Simulation summary

## orthorhombic SrSe4 (space group Cmmm)
MACE-MPA-0 (machine-learned potential) results
minimum optical phonon frequency ω_min at the Γ point (imaginary modes negative): -28.17 cm⁻¹

## In4C2SSe (space group I-4)
PBEsol results
minimum optical phonon frequency ω_min at the Γ point (imaginary modes negative): 65.05 cm⁻¹

## YZrIr2Al (space group I-4m2), +2.4% uniaxial strain along [001], other dimensions held
HSE06 results
minimum optical phonon frequency ω_min at the Γ point (imaginary modes negative): 81.11 cm⁻¹

## Y2SnTe4 (space group C2/m)
LDA results
minimum optical phonon frequency ω_min at the Γ point (imaginary modes negative): 56.46 cm⁻¹

## NiAu2Cu (space group Pmmm)
r2SCAN results
minimum optical phonon frequency ω_min at the Γ point (imaginary modes negative): 80.85 cm⁻¹

## monoclinic SnPd5 (space group C2/m), +3% (010) biaxial strain
PET-OMat-S (machine-learned potential) results
minimum optical phonon frequency ω_min at the Γ point (imaginary modes negative): 92.95 cm⁻¹

## orthorhombic AlCuAu2 (space group Cmmm)
PET-OMat-S (machine-learned potential) results
minimum optical phonon frequency ω_min at the Γ point (imaginary modes negative): 36.61 cm⁻¹

## tetragonal AuCoBa2N (space group P4/mmm), at 4.5 GPa
PBEsol results
minimum optical phonon frequency ω_min at the Γ point (imaginary modes negative): 17.78 cm⁻¹

## hexagonal ZnTe (space group P6422), uniaxially strained by +1.5% along [0001]
LDA results
minimum optical phonon frequency ω_min at the Γ point (imaginary modes negative): 35.92 cm⁻¹

## Hf2CSn MAX phase (space group P63/mmc)
PET-OMat-S (machine-learned potential) results
minimum optical phonon frequency ω_min at the Γ point (imaginary modes negative): 52.11 cm⁻¹

## trigonal GaCdInF6 (space group P312), +1.2% (0001) biaxial strain
PBEsol results
minimum optical phonon frequency ω_min at the Γ point (imaginary modes negative): 54.48 cm⁻¹
mean high-frequency relative permittivity: 2.837
directionally averaged long-wavelength refractive index: 1.685
extraordinary minus ordinary refractive index: -0.003

## ZrF4 (space group Fdd2)
PBEsol results
minimum optical phonon frequency ω_min at the Γ point (imaginary modes negative): 75.45 cm⁻¹
mean high-frequency relative permittivity: 2.288
directionally averaged long-wavelength refractive index: 1.513
expt.: ZrF4 (phase not stated): refractive index 1.59 (monoclinic)

## tetragonal CuSc2La (space group P4mm)
HSE12s results
minimum optical phonon frequency ω_min at the Γ point (imaginary modes negative): 77.24 cm⁻¹

## rhombohedral ZnMgO2 (space group R3m), at 4 GPa
PBEsol results
minimum optical phonon frequency ω_min at the Γ point (imaginary modes negative): 111.0 cm⁻¹
mean high-frequency relative permittivity: 3.867
directionally averaged long-wavelength refractive index: 1.966

## rhombohedral Ba2NI (space group R-3m)
PBEsol results
minimum optical phonon frequency ω_min at the Γ point (imaginary modes negative): 48.93 cm⁻¹

## orthorhombic Ba3SSe2 (space group Immm)
PBEsol+D3(BJ) results
minimum optical phonon frequency ω_min at the Γ point (imaginary modes negative): 72.74 cm⁻¹